First-principles data

1. ordered Si0.5Sn0.5 (space group No. 186): PBEsol B_0 62 GPa
2. B3N2P (space group No. 44): PBE B_0 260 GPa
3. BiSbTe3 (space group Pmc21): PET-OMAD-S+D3(BJ) (machine-learned potential) B_0 38 GPa
4. Nb5CN4 (space group R-3m): PET-MAD-S 1.6 (machine-learned potential) B_0 272 GPa